DFT results

| compound | symmetry | system | method | remark | result |
|---|---|---|---|---|---|
| monoclinic HfO<sub>2</sub> | - | pair made of a Hf vacancy defect and an interstitial H atom (Vac<sub>Hf</sub>–H<sub>i</sub>), in the q = -1 charge state | DFT (r2SCAN) | - | O Bader charge (one atom, 1.5 Å from the defect center) -1.33 e; O Bader charge (one atom, 2.1 Å from the defect center) -1.30 e; average Bader charge of 2 O atoms 2.2 Å from the defect center -0.71 e; O Bader charge (one atom, 2.4 Å from the defect center) -1.29 e; O Bader charge (one atom, 2.8 Å from the defect center) -1.29 e; O Bader charge (one atom, 3.0 Å from the defect center) -1.29 e |
| amorphous SiO2 with 4.1 Si-CH3 per nm² | - | etch step (*O)3Si(CH3) + HF(g) + HF(g) → (*O)3SiF + CH4(g) + HF(g) (HF replacing CH3, with a second HF as the proton's relay), at the Si that starts bonded to O at 1.62, O at 1.64, O at 1.67 and C at 1.85 Å, whose 1.85 Å bond breaks, 1.45 nm² cell | RPBE//r²SCAN+rVV10 | not checked against measurements; one patch of a glass that a learned potential made; one site of one small amorphous model | coadsorption energy E<sub>coads</sub> of both reactant molecules (negative = bound) -0.45 eV |
| cubic Al<sub>3</sub>Sc | Pm-3m | In substitutional on Al (In<sub>Al</sub>) | PBEsol on r²SCAN geometries | not checked against measurements | solution energy of In relative to bulk In and bulk Al 0.39 eV |
| non-crystalline Ga-Zn oxide of metal composition Ga:Zn = 1:5 | - | Zn atom (bonded to 4 O; 3.22 Å from the defect) at an O vacancy (charge 0; the missing O was bonded to 1 Ga and 2 Zn; nearest metals Ga at 1.6 Å, Zn at 1.6 Å, Zn at 1.7 Å, Zn at 3.2 Å and Ga at 3.3 Å) | DFT (r2SCAN) | such values missed their lab check; a learned potential made the glass | electric quadrupole interaction constant C_Q(⁶⁷Zn) 28.0 MHz; quadrupolar asymmetry 0.46 |
| adsorbate-free Rh(111) | - | B atom (bonded to 3 C, and to 3 Rh of the surface) of intact adsorbed BMe3, adsorbate coverage of 1.01 per nm² | PBEsol ΔSCF on r²SCAN+rVV10 geometries | its lab check passed, but had no case like this | B 1s core-electron binding energy (CEBE) from E<sub>F</sub> on a scale anchored to one measured line 188.99 eV |
| gas-phase reaction CH3C(CH3)2CH3 → CH3C(CH2)(CH3)CH3 + H | - | - | rev-vdW-DF2//PBE0-D3(BJ) | not checked against measurements | ΔH<sub>rxn</sub> at 298 K 425.3 kJ mol⁻¹ |
| otherwise clean Si(001)-2×1, with its top layer of Ge | - | reaction BH2* → BH* + H* (decomposition of an adsorbed fragment; the group's H moves to a surface Ge atom that is three or more bonds from its site, and its B atom bonds to a surface Ge atom that is bonded to its site) at the two atoms of one dimer (Ge-BH2 and Ge-H), 2.36 nm² cell | r²SCAN+rVV10 | the surface rearranged as it relaxed | d(H–Ge) at the TS (bond formed) 1.71 angstrom; d(B–Ge) at the TS (bond formed) 2.04 angstrom; d(B–H) at the TS (bond cleaved) 1.93 angstrom; lower bound on ν‡ (imaginary mode, absolute value) 879 1/cm |
| CHCCHCO adsorbed on Si-terminated CoSi2(111) | - | - | r²SCAN+rVV10//rev-vdW-DF2 | the same calculation in rev-vdW-DF2 missed its lab check on binding energies | Gibbs adsorption energy within the harmonic approximation at 200 °C and 10 Pa -1.97 eV; Gibbs adsorption energy within the harmonic approximation at 300 °C and 10 Pa -1.63 eV; Gibbs adsorption energy within the harmonic approximation at 400 °C and 10 Pa -1.31 eV |
| a-TiO<sub>2</sub> | - | reaction Ti-O + H2 → Ti-H + H-O of one molecule with one Ti-O bond, a single typical 1.92 Å bond between the attacked Ti (bound to 6 O) and the leaving O (bound to 3 Ti, angles to the bond 97° and 155°) | transition-state theory on r²SCAN+rVV10 | not checked against measurements; a learned potential made the glass; other bonds change too; may be several orders of magnitude too high; the search is unsure in glasses with a metal; reducing the cations instead may be far more favourable; the attacked bond doesn't fully break; no tunnelling or back reaction | log₁₀ k (k in s⁻¹, from the reactant complex, 25 °C) -11.3; log₁₀ k<sub>eff</sub> (effective rate per bond in s⁻¹, equilibrium with 1 bar gas, 25 °C) -31.1 |
| clean (110) surface of NiAl | - | surface Ni atom (bonded to 6 Al and 4 Ni, and to Si of the adsorbate; 0.1 Å below the adsorbate-free surface's top heavy atom) beside reacted SiH3Cl (split into SiH3 (on Ni) and Cl (on Al and Ni)), adsorbate coverage of 1.08 per nm² | r²SCAN+rVV10 | other products may be lower | d<sub>min</sub>(Ni–Al) 2.38 angstrom; longest Ni–Al bond length 2.53 angstrom; smallest bonded Ni–Ni distance 2.74 angstrom; Ni-Ni bond length (max) 2.99 angstrom; Ni–Si(ads) bond length 2.26 angstrom |
| bare NiSi(010), in the setting Pnma, whose b is the shortest axis | - | Hf atom (bonded to 4 Cl, and to 2 Ni and Si of the surface) of intact adsorbed HfCl4, coverage 0.89 per nm² | r²SCAN+rVV10 | the thin slab distorts; the surface is metastable, as it has a lower form | d<sub>min</sub>(Hf–Cl) 2.33 angstrom; longest Hf–Cl bond length 2.61 angstrom; distance from Hf to the nearest surface Ni atom 2.43 angstrom; d<sub>max</sub>(Hf–Ni_surf) 3.07 angstrom; Hf–Si bond length to the surface 3.08 angstrom; height along the surface normal, measured from the adsorbate-free slab's topmost heavy atom 2.2 angstrom |
| reaction Cu(P(CH3)3)(acac)* → Cu(P(CH3)3)* + acac* on Cu(111) | - | acac: acetylacetonate | harmonic transition-state theory on RPBE//rev-vdW-DF2 | the reactant is unbound in this method, so this means little | log10 of the forward rate coefficient in s⁻¹ at 200 °C 9.0; log10 of the forward rate coefficient in s⁻¹ at 300 °C 9.7; log10 of the forward rate coefficient in s⁻¹ at 400 °C 10.2 |
| surface reaction SiN_ad → N_ad + Si_ad on the Al termination of γ-TiAl(110) | - | - | r²SCAN+rVV10//rev-vdW-DF2 | the same calculation in rev-vdW-DF2 missed its lab check; the slab's lower magnetic state isn't used | activation energy (E<sub>a</sub>) relative to the adsorbed reactant state 0.33 eV |
| β-ZrF4(100) | - | reaction Zr* + 4 F* + 2 CH4(g) → Zr vacancy + ZrF2(CH3)2(g) + 2 HF(g) at a top Zr atom (originally bonded to 6 F), 1.54 nm² cell | ωB97M-V//r²SCAN+rVV10 | r2SCAN+rVV10 missed its lab check on which materials etch | overall ΔE per removed atom 8.25 eV |
| reaction W(cyclo[CCHCHCHCHCH])* → W* + cyclo[CCHCHCHCHCH]* on Si-terminated tetragonal WSi2(112) | - | - | r²SCAN+rVV10//rev-vdW-DF2 | this method puts whole depositions too far uphill | energy change of the surface reaction, each species adsorbed on its own 1.94 eV |
| hydroxylated monoclinic ZrO2(-111), with 4.5 bridging OH per nm² | - | dicarbonyl(methylcyclopentadienyl)(nitrosyl)molybdenum adsorbed, 1.33 nm² cell | rev-vdW-DF2//r²SCAN+rVV10 | not checked against measurements | molecular ΔE<sub>ads</sub> (negative for binding) -0.82 eV |
| hexagonal Pd<sub>2</sub>Si | P-62m | random vacancies on the Pd sublattice, c = 12.2/100 per lattice site, or 18% relative to Pd sites only | LDA on PBEsol geometries | a cell changed shape, which a film might not allow | electronic density of states at the Fermi energy, N(E<sub>F</sub>) 0.24 states/(eV atom) |
| Al(CH<sub>3</sub>)<sub>3</sub> adsorbate on Ni(111) | - | - | optB88-vdW//rev-vdW-DF2 | the same calculation in rev-vdW-DF2 missed its lab check on binding energies; some starts fell apart, so it may be short-lived | Gibbs adsorption energy within the harmonic approximation at 200 °C and 10 Pa -0.11 eV; Gibbs adsorption energy within the harmonic approximation at 300 °C and 10 Pa 0.16 eV; Gibbs adsorption energy within the harmonic approximation at 400 °C and 10 Pa 0.43 eV |
| a-HfAl<sub>2</sub>O<sub>5</sub> | - | reaction Hf-O + H2O → Hf-OH + H-O of one molecule with one Hf-O bond, one representative site: d(Hf–O) = 2.08 Å, attacked Hf neighbors 7 O, leaving O neighbors 1 Al + 3 Hf, ∠Hf–O–X = 100°, 100°, 115° from this bond | r²SCAN+rVV10 | this method missed its lab check on reaction energies; a learned potential made the glass; other bonds change too; the search is unsure in glasses with a metal; the molecule falls apart with no barrier; the attacked bond doesn't fully break | net reaction energy E<sub>rxn</sub> (reference: molecule in vacuum and empty glass matrix, negative values favorable) -0.13 eV |
| SiC | P63mc | interstitial Na at the single Shockley stacking fault (3,1) on (0001), 4H polytype, Zhdanov numbers counted towards the Si face, charge +1 | HSE06 on r²SCAN geometries (VASP) | not checked against measurements; uncertain by about 0.005 eV from the potential step across the fault | energy of segregation from the guest's lower-energy side of the polar fault to its preferred site within or next to the fault (negative when bound) 0.007 eV |
| CH<sub>3</sub>C(CH<sub>2</sub>)CH<sub>3</sub> adsorbate on W(110) | - | - | rev-vdW-DF2 | - | shortest C-W distance (adsorbate C, surface W) 2.21 angstrom; shortest H-W distance (adsorbate H, surface W) 2.08 angstrom; C-H bond length of the adsorbed species 1.16 angstrom; d<sub>max</sub>(C-C) within the adsorbate 1.52 angstrom |
| amorphous In-Zn oxide (In:Zn = 1:3) | - | O atom (bonded to 1 In and 3 Zn at 1.96 to 2.14 Å), defect-free, quenched sample 2 | HSE06 on r²SCAN geometries | such values missed their lab check; a learned potential made the glass | ¹⁷O quadrupolar coupling constant C_Q -1.38 MHz |
| InGaZnO4 | P2/m | Zn on In's site, Ga and Zn ordered in rows, charge 0, spin 1/2, on the In site with 6 O at a mean 2.19 Å, about C2h symmetry, nucleus: In with 6 O at 2.16 to 2.23 Å, 2.18 Å from the atom with the most spin, mean of 2 alike | DD-PBE0 on HSE06 geometries | the isotropic part lacks core polarization | indium-115 isotropic HFC constant -64.1 MHz; b(¹¹⁵In) (A∥ = a + 2b) 0.69 MHz |
| gas-phase elimination of an atomic fluorine anion from ClO<sub>3</sub>F⁻ to leave ClO<sub>3</sub> | - | - | ωB97M-V//ωB97X-D3(BJ) | not checked against measurements | D(0 K) 2.08 eV |
| gas-phase reaction Hf(NHMe)(OMe)3 → HfH(OMe)3 + HN=CH2 | - | - | r²SCAN-D4//PBE0-D3(BJ) | not checked against measurements; the saddle lies below the separated products | enthalpy of activation at 298 K (one step) 173.3 kJ mol⁻¹ |
| diamond-cubic Ge | Fd-3m | Y on a lattice site (Y<sub>Ge</sub>), spin state with total moment 0 μB for defect charge +1 and 1 μB for defect charge 0 | hybrid DFT (HSE06) | it has rearranged away from the named sites; one charge is never the lowest (negative U); such values missed their lab check | lattice relaxation energy in charge state +1, starting from the relaxed structure of charge state 0 0.04 eV; S<sub>HR</sub> in charge state +1, from the geometry of charge state 0 2.5; effective vibrational quantum ħΩ at charge +1 along the generalized coordinate Q between charge states +1 and 0 15 meV; lattice relaxation energy in charge state 0, starting from the relaxed structure of charge state +1 0.04 eV; S<sub>HR</sub> in charge state 0, from the geometry of charge state +1 2.5; effective vibrational quantum ħΩ at charge 0 along the generalized coordinate Q between charge states +1 and 0 16 meV |
| wurtzite AlN | P6<sub>3</sub>mc | Al-on-N antisite defect (Al<sub>N</sub>), charge +3, spin 1/2, about C1 symmetry, nucleus: N with 4 Al at 1.81 to 1.89 Å, 3.07 Å from the atom with the most spin | r²SCAN on HSE06 geometries | this charge is never the stable one | C<sub>Q</sub>(¹⁴N) 0.50 MHz; spin density integrated over the atom's Voronoi cell 0.066 electrons |
| reaction [Al(SO<sub>4</sub>)(H<sub>2</sub>O)<sub>5</sub>]⁺(aq) ⇌ [Al(SO<sub>4</sub>)(OH)(H<sub>2</sub>O)<sub>4</sub>](aq) + H⁺(aq) | - | ligand, in any protonation state: sulfate | r²SCAN-D4/SMD//B3LYP-D4 with 12 explicit outer waters | the same calculation in ωB97M-V/SMD missed its lab check; the method's mean absolute error on like measurements is 2.6 log units | pKa (25 °C) 4.4 |
| NbRh | Pmma | r2SCAN structure, axes b < c < a | hybrid DFT (HSE06) | - | specific Sharvin conductance, (111) plane 0.999 ×10¹⁵ S/m² |
| dissociation of adsorbed SiH<sub>3</sub>Cl into adsorbed SiH<sub>3</sub> and an adsorbed Cl atom on Si-terminated PtSi(011) (axes b < a < c) | - | - | harmonic transition-state theory on RPBE//rev-vdW-DF2 | - | log10 k<sub>b</sub> (s⁻¹ per site, unit coverages) at 300 °C -5.9; log10 of the reactive sticking coefficient at 300 °C -11.2 |
| a-Si<sub>3</sub>N<sub>4</sub> | - | one H2 molecule | r²SCAN+rVV10 | not checked against measurements; a learned potential made the glass; for the intact gas, which may also react with the glass; in some cells the gas reacts beyond the saddle | median permeation barrier over 5 cells (highest point on the lowest-barrier path through the glass, relative to the free gas) 2.74 eV; ZPVE-corrected permeation energy barrier (top of the easiest percolation path through the glass, free gas taken as zero, median over 5 cells) 3.00 eV; median diffusion barrier over 5 cells (highest point on the lowest-barrier path through the glass, relative to the lowest-energy site) 2.73 eV; median ZPE-corrected diffusion barrier over 5 cells, from the most stable site to the highest point of the easiest path through the amorphous network 2.86 eV |
| NEt3 adsorbed on bare θ-TaN(0001), ending in Ta | - | adsorbed without dissociation, 1.12/nm² | r²SCAN+rVV10 | the surface is metastable, as it has a lower form | E<sub>def</sub>(surface) 0.15 eV; adsorbate deformation energy 0.44 eV; interaction energy of the deformed adsorbate and surface -1.90 eV; nonlocal correlation contribution to the adsorption energy (dispersion) -0.70 eV |